Calculated properties

Within HSE06, the AgBiSn (10-11) surface (R-3m, no. 166) (slab thickness = 11.5 Å) is found to have a theoretical band gap of 0.00 eV.
the As2BaPt2 (100) surface (I4/mmm, no. 139) (slab thickness = 6.7 Å) was studied in HSEsol, where its theoretical band gap equals 0.00 eV.
Within optB88-vdW, CaIrNiP2 (I-4m2) is found to have a theoretical band gap of 0.00 eV.
Within HSE06, the Cd5S2Se4Zn (10-10) surface (P31m, no. 157) (slab thickness = 6.3 Å) is found to have a theoretical band gap of 2.74 eV.
Within r²SCAN+rVV10, the (110) surface of Ga-III (I4/mmm) (14.0 Å film) is found to have a theoretical band gap of 0.00 eV. Experimentally, bulk Ga (phase not stated) has a band gap of 0 eV (a metal, no gap).
the ordered In0.5Ga0.25Al0.25Te (100) surface (C2, no. 5) (slab thickness = 10.5 Å) was studied in HSE06 (remark: doubtful: the cells may differ in a second way, such as a distortion that only some of them made, so their differences needn't come from the stated change), where its theoretical band gap equals 0.66 eV.
Within MS-B86bl, MoIr3Al2 (P4/mmm) is found to have a theoretical band gap of 0.00 eV.
A (11-20) film of Fe6Co (about 10 Å thick ({321} on the underlying cubic axes), with Mn for the outermost Fe) was studied in HSE06, where its theoretical band gap equals 0.00 eV.
Within r2SCAN, the (11-20) surface of Cd3ZnS3Te (R3m) (4.1 Å film) is found to have a theoretical band gap of 1.13 eV.
ordered Rb1.5Li0.5AgBi (Pm, no. 6) was studied in r2SCAN, where its theoretical band gap equals 0.88 eV.
The (110) surface of FeNiCu2 (P4mm) (3.5 Å film) was studied in LDA, where its theoretical band gap equals 0.00 eV.
A sheet of ordered W0.8Mo0.2S1.2Te0.8 (Cm, no. 8) (2L) was studied in HISS+SOC, where its theoretical band gap equals 1.07 eV.
the Co (0001) surface (P6/mmm, no. 191) (slab thickness = 5.6 Å) was studied in HSE06, where its theoretical band gap equals 0.00 eV. Experimentally, bulk Co (phase not stated) has a band gap of 0 eV (a metal, no gap).
Within N12, the Na4O5U (001) surface (I4/m, no. 87) (slab thickness = 4.6 Å) is found to have a theoretical band gap of 2.08 eV.
ZrTa2 (P63/mmc) was studied in LDA, where its theoretical band gap equals 0.00 eV.
The (10-11) surface of V2Pd2C (R-3m) (7.3 Å film) was studied in HSE12s, where its theoretical band gap equals 0.00 eV.